Computed values

compound	symmetry	functional	heat of formation [eV atom⁻¹]
InBPSb	No. 11	DFT (LDA)	0.2
Mg2Sc6N	No. 225	r2SCAN+rVV10	-0.5
ordered Cd0.25Zn0.75S	No. 215	PET-OMat-S (machine-learned potential)	-0.8
ordered ZnS0.4Te0.6	No. 44	PBEsol+D3	-0.4